Calculated properties

Q: What does r2SCAN give for a two-dimensional (2D) nanosheet of PtTiSe2Te2 (εxx = +4%, other strain components zero, x ∥ shortest lattice vector)?
A: The energy relative to the unstrained cell is 11.01 meV/atom and the uniaxial stress, positive in tension is 2.364 N/m.

Task: estimate the optB88-vdW result for TaNbW2S4Se4 (P-6m2) (+1.6% biaxial strain in the (0001) plane) (remark: doubtful: it includes the strain energy of another functional's geometry).
Answer: energy relative to the unstrained cell -6.564 meV/atom

Task: estimate the rev-vdW-DF2 result for MoSeTe (P-6m2) (+5.4% shear strain between [11-20] and [1-100]).
Answer: energy relative to the unstrained cell 11.83 meV/atom and shear stress 3.031 GPa

Task: estimate the WC result for Ba2BiTaO6 (C2/m) (-1% biaxial strain in the (100) plane).
Answer: energy relative to the unstrained cell 2.912 meV/atom and mean in-plane stress, positive in tension -3.016 GPa

Task: estimate the PBE result for a two-dimensional (2D) nanosheet of Sn2Hf2TeS3Se4 (biaxial in-plane strain ε = -1%).
Answer: energy relative to the unstrained cell 1.388 meV/atom and mean in-plane stress, positive in tension -0.504 N/m

Task: estimate the GFN1-xTB (tight binding) result for GaAlAsP (Pm) (-4.5% uniaxial strain along [010], other dimensions held).
Answer: energy relative to the unstrained cell 18.50 meV/atom and uniaxial stress, positive in tension -6.254 GPa

Q: What does PBE give for tetragonal Pb4AuPd (I422) (under biaxial strain of +2.4% in the (001) plane, other dimensions fixed) (remark: doubtful)?
A: The energy relative to the unstrained cell is 10.67 meV/atom.

Q: What does PET-OMAD-S (machine-learned potential) give for MgLaTl (P-62m) (-0.8% uniaxial strain along [11-20])?
A: The energy relative to the unstrained cell is 0.319 meV/atom and the uniaxial stress, positive in tension is -0.519 GPa.